First-principles data

RPBE against the same mixture relaxed again predicts that calcite-type aluminum orthoborate (compare: mixture) has a ΔE$_{RPBE}$ vs. competing-phase mixture of 61 meV/atom. RPBE against the same mixture relaxed again gives Ba$_3$FeTiN$_4$ in C2/c, #15 (compare: mixture) a ΔE$_{RPBE}$ vs. competing-phase mixture of -13 meV/atom.